[DD-r2SCANH+SOC] Ag3 F7 Si1 (No. 8), (100)-plane biaxial strain: +4.5%, cell clamped out of plane: calculated bandgap energy = 5.31 eV
[PET-MAD-S 1.6+D3(BJ) (machine-learned potential)] As1 Au1 Ge1 (No. 160): G_Hill = 27.91 GPa, E_Hill = 72.92 GPa, c11 = 83.49 GPa, c12 = 26.04 GPa, c13 = 32.60 GPa, c33 = 301.2 GPa